monoclinic As1 Ga6 P5 [No. 8]
functional: PET-OMAD-S (machine-learned potential)
volume: 20.5 Å³ per atom

tetragonal ordered Ba0.5Sr0.5WO4 [No. 82]
functional: PET-OMat-S (machine-learned potential)
remark: without LO-TO splitting
highest zone-center phonon frequency: 868 cm⁻¹

trigonal C1 Ge1 Si1 [No. 156]
functional: PBEsol
density of states within about 0.2 eV of the Fermi level: 0.180 states/eV per atom

monoclinic Ag2 Cu1 O3 [No. 15], under uniaxial strain of +1.5% in the [100] direction
functional: PBEsol
density of states within about 0.4 eV of the Fermi level: 0.496 states/eV per atom
energy relative to the unstrained cell: 0.468 meV/atom
uniaxial stress, positive in tension: 0.773 GPa